monoclinic zirconia (No. 14), N<sub>O</sub>-H<sub>i</sub>, charge state 0, at the O site coordinated by 3 Zr at 2.05–2.16 Å; r²SCAN (remark: such values missed their lab check); defect-induced change in the 1s binding energy of one oxygen atom 3.3 Å from the center of the defect (initial-state model, relative to the perfect crystal) 0.02 eV; defect-induced change in the 1s binding energy of one oxygen atom 3.4 Å from the center of the defect (initial-state model, relative to the perfect crystal) 0.06 eV; defect-induced change in the 1s binding energy of one oxygen atom 3.5 Å from the center of the defect (initial-state model, relative to the perfect crystal) 0.06 eV